Computed values

Task: estimate the PBEsol result for ordered K1.5Rb0.5AgSb [No. 6].
Answer: electron band mass 0.35 mₑ

Task: estimate the r2SCAN result for Al$_5$NP$_4$ [I$\bar{4}$, #82] (remark: doubtful).
Answer: electron band mass 0.31 mₑ

Q: What does MN15-L give for AlIn$_3$P$_3$Sb [R3m, #160]?
A: The electron band mass is 0.16 mₑ.

Task: estimate the AM05 result for Sr$_2$SH$_2$ [P$\bar{3}$m1, #164].
Answer: electron band mass 0.60 mₑ

Task: estimate the vdW-DF3-opt1 result for ScK$_2$H$_5$ [P4/mmm, #123] (remark: doubtful).
Answer: electron band mass 1.06 mₑ

Q: What does HSE06+D3(BJ) give for Sn$_2$HfS$_3$Se$_3$ [R3, #146]?
A: The electron band mass is 0.47 mₑ.

Q: What does PBEsol give for CaSr$_2$BaSe$_4$ [P2/m, #10] (remark: doubtful)?
A: The electron band mass is 0.38 mₑ.

Q: What does LDA give for NaCaP [P4/nmm] (remark: doubtful)?
A: The electron band mass is 0.26 mₑ.

Task: estimate the r2SCAN+rVV10 result for AlGaMgSe$_2$Te$_2$ [C2, #5].
Answer: electron band mass 0.31 mₑ

Q: What does LDA give for AgYTe$_2$ [P2/m, #10]?
A: The electron band mass is 0.24 mₑ.

Q: What does LDA give for TlHSe [Pm, #6] (remark: doubtful: the gap is so narrow that the bands may be inverted)?
A: The electron band mass is 0.35 mₑ.

Task: estimate the r2SCAN result for SrPbNb2O8 [C2/m].
Answer: electron band mass 2.68 mₑ

Task: estimate the LDA (VWN) result for SnGe$_3$Si$_6$ [I$\bar{4}$m2, #119] (remark: doubtful: the gap is so narrow that the bands may be inverted).
Answer: electron band mass 0.27 mₑ

Task: estimate the r2SCAN result for RbYTe2 [R-3m].
Answer: electron band mass 0.51 mₑ

Task: estimate the N12 result for OsNbLiSi [F$\bar{4}$3m, #216] (remark: doubtful: the gap is so narrow that the bands may be inverted).
Answer: electron band mass 0.32 mₑ

Task: estimate the PBEsol result for La$_4$Ba$_3$O$_9$ [R$\bar{3}$, #148].
Answer: electron band mass 0.46 mₑ